DFT results

Task: estimate the r2SCAN result for an extra Si atom adsorbed on the terminating Si layer of MnP-type NiSi(101) (top atoms shifted to the lowest form found in the cut's own cell) (remark: this method missed its lab check on pure metals' adatoms; this form of the face wouldn't be stable in equilibrium).
Answer: activation energy for migration along [010] 0.04 eV

Task: estimate the HSE06 result for K migration by the interstitial mechanism in beta-Ga2O3 in C2/m (path: the lowest for long-range travel along one line, charge +1) (remark: not checked against measurements).
Answer: diffusion energy barrier 0.39 eV

Q: What does r2SCAN give for H migration by the interstitial mechanism in MgO in Fm-3m (path: the lowest for long-range travel, charge +1) (remark: not checked against measurements)?
A: The diffusion energy barrier is 0.34 eV.

Task: estimate the PBEsol result for V_Ru at the Si-terminated (111) surface of CsCl-type RuSi (ideal cut, lowest-energy termination) (remark: the same calculation in r2SCAN missed its lab check on pure metals' adatoms; this ideal face wouldn't be stable in equilibrium).
Answer: migration energy Em 2.70 eV and Q (E_f + Em) for the stoichiometric crystal at 300 °C 3.45 eV

Q: What does RPBE give for Al vacancy diffusion along the Σ3(111)[1-10] symmetric tilt grain boundary in CsCl-type RhAl (remark: not checked against measurements)?
A: The migration energy barrier in the [1-10] direction is 1.69 eV, the migration energy barrier in the [11-2] direction is 1.69 eV, the excess migration barrier over bulk for the easiest direction is -0.26 eV and the migration barrier in the easiest direction minus the bulk's, plus the segregation energy is -0.95 eV.

Q: What does HSE06 give for La migration by the vacancy mechanism in wurtzite AlN in P63mc (path: the lowest for long-range travel within one plane, on Al's site, paired with a vacancy of Al, charge -3) (remark: not checked against measurements)?
A: The diffusion energy barrier is 3.34 eV, the migration volume ΔVm = ∂Em/∂P is 1.5 Å^3, the rate of change of the diffusion barrier with equibiaxial tensile strain in the (001) plane is 106 meV/%, the minimum strain derivative of the migration barrier over orientations, uniaxial stress along [100] (tensile strain positive) is -24 meV/% and the max. dE_m/dε over orientations (uniaxial stress ∥ [100], tensile ε > 0) is 79 meV/%.

Task: estimate the PBEsol result for diffusion of the interstitial O along the Σ3 (112)[1-10] symmetric tilt grain boundary in CsCl-type NiAl (remark: not checked against measurements).
Answer: migration energy barrier in the [1-10] direction 0.67 eV, migration energy barrier in the [11-1] direction 1.02 eV, excess migration barrier over bulk for the easiest direction 0.51 eV and migration barrier in the easiest direction minus the bulk's, plus the segregation energy -0.44 eV

Q: What does optB86b-vdW on r2SCAN geometries give for Co migration by the vacancy mechanism in NbB2 in P6/mmm (on Nb's site, paired with a vacancy of Nb) (remark: not checked against measurements; an upper bound; a lower path may be missing; activation energies built on it missed their lab check)?
A: The in-plane migration barrier, (001) plane is 4.64 eV, the upper limit on the migration energy for diffusion in all three dimensions is 6.69 eV and the energy of the highest solute–vacancy exchange transition state above the lowest-energy solute–vacancy pair is 1.28 eV.

Q: What does PBEsol on r2SCAN geometries give for vacancy-assisted Li migration in TaC (tantalum carbide) in Fm-3m (on Ta's site, paired with a vacancy of Ta) (remark: not checked against measurements; the lowest pair isn't fully relaxed; activation energies built on it missed their lab check)?
A: The 3D migration barrier is 4.90 eV and the energy of the highest solute–vacancy exchange transition state above the lowest-energy solute–vacancy pair is 2.08 eV.

Q: What does HSE06 give for migration of the Sn(Zr)–Vac(Zr) pair in monoclinic zirconium dioxide in P2_1/c (path: the lowest for long-range travel along one line, charge -4) (remark: not checked against measurements)?
A: The diffusion energy barrier is 2.40 eV.

Task: estimate the HSE06 result for Cl(i) migration in anatase titanium dioxide in I4_1/amd (path: the lowest for long-range travel within one plane, charge +1) (remark: a loosely converged saddle; not checked against measurements).
Answer: diffusion energy barrier 0.98 eV

Task: estimate the PBEsol result for the Ti vacancy on Si-terminated C49 TiSi2(021) (ideal cut) (remark: the same calculation in r2SCAN missed its lab check on pure metals' adatoms; its lowest form is Si vacancy plus Ti vacancy plus Si adatom; a lower path may exist; another, rearranged cut of this plane is lower; this ideal face wouldn't be stable in equilibrium).
Answer: activation energy for migration along [100] 2.55 eV, diffusion activation energy parallel to [100], including the defect formation energy, for the stoichiometric crystal at 300 °C 3.34 eV, diffusion barrier along [100] measured from the lowest-energy metastable state on the pathway 2.02 eV, TS energy along [100] relative to the unreconstructed defect 1.91 eV, migration energy perpendicular to [100] 3.13 eV and Arrhenius activation energy for diffusion (formation + migration) at right angles to [100], stoichiometric material at 300 °C 3.91 eV

Task: estimate the optB86b-vdW on r2SCAN geometries result for vacancy-assisted Cu migration in Ta (tantalum) in Im-3m (on Ta's site, paired with a vacancy of Ta) (remark: not checked against measurements).
Answer: 3D migration barrier 0.98 eV, energy of the highest solute–vacancy exchange transition state above the lowest-energy solute–vacancy pair 0.98 eV and Eb(solute–vacancy), with Eb > 0 for attraction 0.38 eV

Task: estimate the r2SCAN result for migration of the Ti(Sn)–Vac(Sn) pair in tetragonal rutile tin dioxide (path: the lowest for long-range travel along one line, charge -4) (remark: not checked against measurements).
Answer: diffusion energy barrier 3.33 eV, migration volume ΔVm = ∂Em/∂P 0.4 Å^3, rate of change of the diffusion barrier with equibiaxial tensile strain in the (001) plane -47 meV/%, minimum strain derivative of the migration barrier over orientations, uniaxial stress along [100] (tensile strain positive) -102 meV/% and max. dE_m/dε over orientations (uniaxial stress ∥ [100], tensile ε > 0) 84 meV/%

Task: estimate the PBEsol on r2SCAN geometries result for Sn migration by the vacancy mechanism in TiAl3 in I4/mmm (on Al's site, paired with a vacancy of Al) (remark: not checked against measurements; an upper bound; activation energies built on it missed their lab check).
Answer: in-plane migration barrier, (001) plane 0.82 eV, upper limit on the migration energy for diffusion in all three dimensions 1.48 eV and energy of the highest solute–vacancy exchange transition state above the lowest-energy solute–vacancy pair 0.67 eV

Q: What does r2SCAN give for vacancy-assisted Au migration in CuAl2 (copper dialuminide) in I4/mcm (on Al's site, paired with a vacancy of Al) (remark: not checked against measurements; an upper bound; activation energies built on it missed their lab check)?
A: The diffusion barrier along [001] is 0.49 eV, the upper limit of the migration energy within the (110) plane is 0.70 eV, the upper limit on the migration energy for diffusion in all three dimensions is 0.90 eV and the energy of the highest solute–vacancy exchange transition state above the lowest-energy solute–vacancy pair is 0.45 eV.

Task: estimate the r2SCAN result for vacancy-assisted Ni migration in Ta2N (ditantalum nitride) in P-31m (on Ta's site, paired with a vacancy of Ta) (remark: not checked against measurements; activation energies built on it missed their lab check).
Answer: in-plane migration barrier, (001) plane 3.27 eV and upper limit on the migration energy for diffusion in all three dimensions 3.35 eV

Q: What does PBEsol give for diffusion of the As interstitial or interstitialcy along the Σ5 (210)[001] symmetric tilt grain boundary in diamond-cubic Si (charge 0) (remark: not checked against measurements)?
A: The migration energy barrier in the [001] direction is 0.48 eV, the migration energy barrier in the [1-20] direction is 1.44 eV, the excess migration barrier over bulk for the easiest direction is 0.24 eV and the migration barrier in the easiest direction minus the bulk's, plus the segregation energy is -1.22 eV.

Q: What does r2SCAN give for a native W interstitial (W(i)) in Al5W in P6_322 (remark: this method missed its lab check on diffusion in compounds; its lowest form is W on Al's site plus Al interstitial; a lower path may exist; may depend on the cell's size)?
A: The Em in the basal plane is 1.27 eV, the Ea for diffusion in the a–b plane, formation energy included, stoichiometric material at 300 °C is 7.52 eV, the Esp − E_unrec (⊥ c), saddle point minus unreconstructed defect is 0.40 eV, the migration barrier along c is 1.34 eV, the Q∥c (formation plus migration), stoichiometric crystal at 300 °C is 7.59 eV and the Em (∥ c) from the lowest metastable minimum on the path is 1.02 eV.

Q: What does RPBE on r2SCAN geometries give for vacancy-assisted Mn migration in WC (tungsten carbide) in P-6m2 (on C's site, paired with a vacancy of C) (remark: not checked against measurements; activation energies built on it missed their lab check)?
A: The in-plane migration barrier, (001) plane is 3.17 eV and the upper limit on the migration energy for diffusion in all three dimensions is 4.81 eV.

Task: estimate the r2SCAN result for F(i) migration in wurtzite gallium nitride in P6_3mc (path: the lowest for long-range travel along one line, charge -1) (remark: not checked against measurements).
Answer: diffusion energy barrier 1.96 eV

Q: What does r2SCAN give for Si(i) migration in cubic indium phosphide in F-43m (path: the lowest for long-range travel, charge +2)?
A: The diffusion energy barrier is 1.27 eV.

Task: estimate the r2SCAN result for migration of the B(Si)–Vac(Si) pair in 4H-silicon carbide in P6_3mc (path: the lowest for long-range travel within one plane, charge -2) (remark: the pair may not be bound; not checked against measurements).
Answer: diffusion energy barrier 3.46 eV

Task: estimate the PBEsol result for the Ru adatom on hcp Ru(10-12) (in a larger cell of 128 sites, ideal cut, lowest-energy termination) (remark: the same calculation in r2SCAN missed its lab check).
Answer: activation energy for migration along [010] 1.04 eV and migration energy perpendicular to [010] 1.97 eV